With PW91, we obtain for the (1 1 0) surface of Ga2NbTi (Pmmm, no. 47) (9.1 Å thick layer) a work function of 4.69 eV.

With PBEsol, we obtain for the (11-20) surface of AlCuNi (P3m1, no. 156) (5.3 Å thick layer) a work function of 4.30 eV.

Calculations on the (1 0 0) surface of InB2P3 (Imm2, no. 44) (5.1 Å thick layer) with PBEsol yield a work function of 5.34 eV.

With LDA, we obtain for the (10-11) surface of AlCu4 (R-3m, no. 166) (9.0 Å thick layer) a work function of 4.57 eV.

With PBE, we obtain for the (11-20) surface of LaScH4 (R-3m) (5.5 Å film) a work function of 2.02 eV.

With PBE, we obtain for the (10-10) surface of AgYSi (P-62m, no. 189) (12.0 Å thick layer) a work function of 2.47 eV.

With r2SCAN, we obtain for a sheet of NbSe2 (under -0.75% of biaxial strain in its plane) a work function of 5.60 eV.

Calculations on the (1 0 0) surface of Sn2Pb2Pd (P2/c, no. 13) (18.1 Å thick layer) with PBEsol yield a work function of 3.93 eV.